Computed values

According to r2SCAN meta-GGA, Ge (germanium) in No. 227 (under (001)[110] shear, all other stress components relaxed) (remark: this method missed its lab check) has a theoretical shear strength at the first true-stress peak of 11.4 GPa and a theoretical strength as a fraction of the shear modulus (τth/μ) of 0.170.
At the ωB97M-V//ωB97X-D3(BJ) level, the gas-phase dissociative electron attachment e⁻ + Hf(OMe)3 → Hf(OMe)2 + OCH3⁻ (remark: not checked against measurements) shows a 0 K thermochemical threshold energy of 3.25 eV.
According to r2SCAN on r2SCAN+rVV10 geometries, a surface Ir atom (bonded to 9 Ir, and to C of the adsorbate; 0.1 Å above the adsorbate-free surface's top heavy atom) beside intact adsorbed acetylacetone (enol) on adsorbate-free Ir(111) (adsorbed at an areal density of 0.98/nm²) has a Bader effective charge of iridium in the ground state of 0.02 e and a Bader atomic charge q(Ir) in the core-hole final state, hole charge counted of -0.14 e.
According to HISS, the N_O defect in a-In-Zn-O (In/Zn = 1/3) (oxygen position formerly bound to zinc at 1.97, 1.99 and 2.06 Å and indium at 2.22 Å, Fermi level at the bottom of the conduction band, relative to half a molecule each of N2 and O2) (remark: a learned potential made the glass; not checked against measurements, and a related check on crystals missed; a single hole may be bound too weakly; one site in one model) has an E_form, charge state 0 of 4.97 eV.
According to ωB97X-D3(BJ), the reactant complex (RC) of the protolysis MoO2F2(g) + N2H4(g) → MoO2(NH2NH)F(g) + HF(g) (singlet spin state) has a distance between the Mo and F atoms whose bond is broken in the reaction of 1.89 Å, a Mayer bond order of the Mo–F bond broken in the reaction of 0.74, a distance between the H and N atoms whose bond is broken in the reaction of 1.02 Å, a Mayer bond order of the H–N bond broken in the reaction of 0.95, a Mo-N bond distance (bond that forms during the reaction) of 2.25 Å and a MBO of the Mo–N bond that forms in the reaction of 0.53.
At the DD-RSH-CAM level, a tin-on-zinc substitution in wurtzite zinc monoxide in No. 186 (remark: a further charge may be stable) shows a most positive stable charge state of 2 e and a lowest stable defect charge state of 0.00 e.
According to B2GP-PLYP-D3(BJ)//ωB97X-D3(BJ), gaseous Rh(iPr-amd)(CO)2 (name: dicarbonyl(N,N'-diisopropylacetamidinato)rhodium) (remark: not checked against measurements) has a vertical IE of 7.61 eV, a first adiabatic ionization energy of 7.30 eV, an adiabatic electron affinity of 0.48 eV and an E(neutral) − E(anion) at the anion's equilibrium geometry of 1.50 eV.
According to LAK on r2SCAN geometries, 3C-SiC (space group F-43m) with 0.926% of the Si atoms replaced by Te (4.5×10²⁰ cm⁻³) (neutral dopants in a periodic supercell, undoped r2SCAN lattice parameters, without SOC) (remark: not checked against measurements) has a Fermi level relative to the conduction band minimum in the rigid-band model of the undoped host with the same number of electrons of 0.455 eV and a density of states at EF with the host bands unperturbed and EF shifted to give the same electron concentration of 3.2e+21 per eV per cm³.
According to transition-state theory with Eckart tunneling on r2SCAN-D4//ωB97X-D3(BJ), the gas-phase ligand-exchange reaction GeH4 + AlCl3 → GeH3Cl + AlHCl2 (remark: not checked against measurements) has a base-10 logarithm of the limiting high-pressure rate constant k∞ in cm³ molecule⁻¹ s⁻¹ at 100 °C of -23.3, a base-10 logarithm of the limiting high-pressure rate constant k∞ in cm³ molecule⁻¹ s⁻¹ at 200 °C of -21.0, a base-10 logarithm of the limiting high-pressure rate constant k∞ in cm³ molecule⁻¹ s⁻¹ at 300 °C of -19.5 and a base-10 logarithm of the limiting high-pressure rate constant k∞ in cm³ molecule⁻¹ s⁻¹ at 400 °C of -18.4.
At the rev-vdW-DF2 level, the surface reaction CH3C(CH2)N(ads) + O(ads) → CH3C(CH)N(ads) + OH(ads) on Mo(321) shows a carbon-hydrogen distance in the activated complex (bond being broken) of 1.49 Å, a d(H–O) at the transition state for the incipient bond of 1.26 Å, a magnitude of the imaginary frequency at the transition state in the rigid-slab approximation of 1498 cm-1, a net QTAIM charge on the adsorbate in the transition state of -2.01 e and a change in forward activation energy on including zero-point energy of -0.11 eV.
At the DFT (PBEsol) level, a single copper adatom on Ta(110) whose surface layer is a quarter Zr (remark: the same calculation in r2SCAN+rVV10 missed its lab check on metal adatoms; the added element's arrangement is assumed) shows an atomic adsorption energy with respect to the isolated atom (negative means binding) of -4.097 eV.
At the DD-PBE0 level, the N_O defect in a-In-Zn-O (In/Zn = 5/1) (at an O site with original In–O bond lengths of 2.04, 2.07 and 2.11 Å) (remark: a learned potential made the glass; not checked against measurements, and a related check on crystals missed; one site in one model) shows a (+/-) defect level below the bottom of the conduction band of 0.17 eV and a (+/-) defect level above the top of the valence band of 2.31 eV.
At the PBE0-D3(BJ)//ωB97X-D3(BJ) level, the gas-phase ligand exchange Mo(CH2CHCH2)Cp(CO)2 + Si2H6 → MoHCp(CO)2 + CH2CHCH2SiH2SiH3 (remark: not checked against measurements) shows a ΔH of reaction at 298 K of 151.6 kJ/mol.
At the r2SCAN meta-GGA level, an iridium-on-silicon substitution in CoSi2 (cobalt disilicide) in No. 225 shows a defect relaxation volume (192-site supercell) of 4.2 Å^3, a distance from the point-defect atom to the closest cobalt atom of 2.33 Å and a Bader charge of the Ir defect atom of -0.59 e.
According to ωB97M-V//ωB97X-D3(BJ), the gas-phase dissociative electron attachment e⁻ + InMe(Me-amd) → InMe⁻ + Me-amd (Me-amd: N,N'-dimethylacetamidinato) (remark: not checked against measurements) has a 0 K thermochemical threshold energy of 1.83 eV.
According to ωB97X-D3(BJ), gaseous Sn(SiH2Cl)Cl3 has a net dipole moment of 3.46 D.
According to r2SCAN meta-GGA, the Σ13 (31-40)[0001] symmetric tilt grain boundary in AlB2-type TiB2 (remark: not checked against measurements) has a work of separation of 5.81 J/m^2.
According to HSE06 hybrid DFT, low-density amorphous InGaZnO4 (5.24 g/cm³) with an O vacancy (EF at the CBM, referenced to ½O2) (remark: a learned potential made the glass; not checked against measurements) has a spread (σ) between samples of the formation energy at the lowest-energy site, charge state +2 of 0.32 eV and a spread (σ) between samples of the formation energy at the lowest-energy site, charge state 0 of 0.21 eV.
At the rev-vdW-DF2 level, the H-transfer step from adsorbed BH2 to the Ru(10-15) surface, BH2* → BH* + H* (remark: this method missed its lab check) shows an Ea from the adsorbed reactant of 0.16 eV.
According to HSE06 (partly with r2SCAN force constants) + T-matrix and Boltzmann transport, Ni on Al's site in wurtzite AlN in P63mc (neutral, 3 unpaired electrons, 1e20 defects/cm³) (remark: the same calculation in r2SCAN missed its lab check; leaves out scattering by the defect's spin or reorientation) has a mode-averaged phonon scattering rate at 2 THz due solely to defect-induced mass disorder of 0.18 ns⁻¹, a mode-averaged phonon scattering rate at 3 THz due solely to defect-induced mass disorder of 1.1 ns⁻¹, a mode-averaged phonon scattering rate at 4 THz due solely to defect-induced mass disorder of 4.9 ns⁻¹, a mode-averaged phonon scattering rate at 6 THz due solely to defect-induced mass disorder of 72 ns⁻¹, a mode-averaged phonon scattering rate at 8 THz due solely to defect-induced mass disorder of 54 ns⁻¹ and a mode-averaged phonon scattering rate at 12 THz due solely to defect-induced mass disorder of 44 ns⁻¹.
According to B2GP-PLYP-D3(BJ)//ωB97X-D3(BJ), the gas-phase dissociative electron attachment e⁻ + Hhfac → CF3C(OH)CHCO⁻ (rearranged) + CF3 (parent molecule: hexafluoroacetylacetone (enol)) (remark: not checked against measurements) has a 0 K thermochemical threshold energy of 0.08 eV.
According to r2SCAN+rVV10, a surface O atom (bonded to Zr, and to Zr of the adsorbate; accepting an H bond from O; 0.3 Å above the adsorbate-free surface's top heavy atom) beside the adsorbed product of the step O-H* + Zr(NEtMe)4 → O-Zr(NEtMe)3* + HNEtMe on monoclinic ZrO2(-111) hydroxylated to 4.5 bridged OH groups/nm² (adsorbed at an areal density of 0.75/nm²) (remark: the product may have lower forms) has an O–Zr bond length of 2.06 Å, an O(surface)-Zr(adsorbate) bond distance of 1.91 Å and a H···A hydrogen-bond length (accepted from O) of 2.04 Å.
At the DFT (PBEsol) level, Zn/Ti co-substituted wurtzite AlN with cation-site fractions of 12.5% Zn and 12.5% Ti (zero pressure, one Al36Zn6Ti6N48 SQS) shows a static k value perpendicular to the c-axis at fixed strain of 10.01 and a clamped static relative permittivity along the c axis of 12.97.
At the r2SCAN+rVV10 level, a C atom (bonded to 3 H and C) of gaseous butanol (BuOH) (molecule in isolation) shows a C–H bond length of 1.09 Å and an interatomic distance between bonded C atoms of 1.52 Å.
At the r2SCAN on HSE06 geometries level, a selenium-on-oxygen substitution in α-quartz silicon(IV) oxide (charge +1, spin 1/2, about C1 symmetry, nucleus: O with 2 Si at 1.62 Å, 3.12 Å from the atom with the most spin) (remark: in a test radical the isotropic part was over 25% off the all-electron value) shows a Fermi contact hyperfine coupling a_iso of ¹⁷O of -15.1 MHz and an axial component of the ¹⁷O hyperfine tensor, (A∥ − A_iso)/2 of -4.80 MHz.
According to r2SCAN+rVV10, the band of the antisymmetric deformation of CH3 bonded to N (mixed with the umbrella of CH3 bonded to N; 8 modes per cell) at the reacting site after the step N-H* + SiMe2(NMe2)2 → N-SiMe(NMe2)2* + CH4 on (0001) surface of β-Si3N4 bearing 6.0 NH2 and 6.0 NH per square nanometer (computational cell 1.5 nm² in area) (remark: not checked against measurements; the product may have lower forms) has an infrared band strength per cell for out-of-plane polarisation of 34 km/mol.
At the RPBE level, a single Au adatom on Ti(0001) (remark: the same calculation in r2SCAN+rVV10 missed its lab check on barriers) shows an Ea for hopping along the fast-diffusion direction of 0.097 eV.
At the r2SCAN on r2SCAN+rVV10 geometries level, a surface O atom (bonded to 4 Hf; 2.9 Å below the adsorbate-free surface's top heavy atom) beside intact adsorbed acetylacetone (enol) on bare monoclinic HfO2(001) (coverage 0.95 per nm²) (remark: the surface is metastable, as it has a lower form; at best metastable, as a reacted form is lower; a bond of the surface opens) shows a Bader effective charge of oxygen in the ground state of -1.35 e and a Bader atomic charge q(O) in the core-hole final state, hole charge counted of -0.82 e.
According to rev-vdW-DF2, an ordered monolayer of the amine C18H39N (R-NH2 → RNH2*, R = octadecyl) on bare Cu(111) (remark: not checked against measurements; a small difference, which magnifies errors) has a ΔE per added molecule (3.64 → 4.55 molecules/nm², ΔE < 0 favorable) of -1.9 eV and a ΔE per added molecule (4.55 → 5.21 molecules/nm², ΔE < 0 favorable) of -1.5 eV.
At the harmonic transition-state theory on RPBE//rev-vdW-DF2 level, the surface reaction SiH3Cl* → SiH2Cl* + H* on the Si-terminated IrSi(011) surface (axes b < a < c) (remark: the reactant is unbound in this method, so this means little) shows a log10(kf/s⁻¹) at 200 °C of 10.9, a log10(kf/s⁻¹) at 300 °C of 11.0 and a log10(kf/s⁻¹) at 400 °C of 11.1.
At the PBE0-D3(BJ) level, the gas-phase reaction AlH2(EtCp) → AlH + EtCpH (EtCpH: 1-ethylcyclopentadiene) (remark: not checked against measurements) shows a molar reaction enthalpy at 298 K of 214.0 kJ/mol and a ΔS_reaction (T = 298 K, P = 1 bar) of 139 J/(mol K).
At the HSE06-D3//r2SCAN+rVV10 level, C2H6 adsorbed on silicon (100)-(2×1) with one OH and one H on every dimer, the OH groups lined up on the same side of the row (molecular adsorption, coverage 0.85 nm⁻²) (remark: not checked against measurements) shows an electronic adsorption energy ΔE_ads, exothermic negative of -0.22 eV.